DFT results

Q: What does optB88-vdW//rev-vdW-DF2 give for Ru(acac)2(CO)2* → Ru(CH3C(O)CHC(CH2)O)(acac)(CO)2* + H* on O-modified Ru(0001) (O coverage 5.0 nm⁻²) (1.59 nm² cell, acac: acetylacetonate) (remark: the same calculation in rev-vdW-DF2 missed its lab check on clean surfaces' barriers; any barrier to entering the layer is left out)?
A: The Ea,app (from the gas-phase reactant) is -2.35 eV.

Task: estimate the optB88-vdW//rev-vdW-DF2 result for the reaction Rh(C2H4)2(acac)* → Rh(C2H4)(acac)* + C2H4* on Rh(211) precovered with 7.9 O per nm² (1.78 nm² cell, acac: acetylacetonate) (remark: the same calculation in rev-vdW-DF2 missed its lab check on clean surfaces' barriers; the surface itself rearranges; any barrier to entering the layer is left out; DFT didn't follow the whole path).
Answer: Ea,app (from the gas-phase reactant) -0.75 eV

Task: estimate the rev-vdW-DF2 result for the reaction MoHCp(CO)3* → MoHCp(CO)2* + CO* on Mo(110) precovered with 9.1 CO per nm² (surface cell area 1.75 nm²) (remark: this method missed its lab check on clean surfaces' barriers; the saddle has no imaginary mode on a rigid slab; any barrier to entering the layer is left out).
Answer: Ea,app (from the gas-phase reactant) -4.03 eV

Task: estimate the RPBE//rev-vdW-DF2 result for the reaction Ir(EtCp)(cod)* → Ir(cod)* + (EtCp)* on Ir(111) precovered with 3.7 CO per nm² (1.61 nm² cell, cod: 1,5-cyclooctadiene) (remark: the barrier may be too high, as the path starts above the reactants' lowest state; any barrier to entering the layer is left out; DFT didn't follow the whole path).
Answer: Ea,app (from the gas-phase reactant) 2.44 eV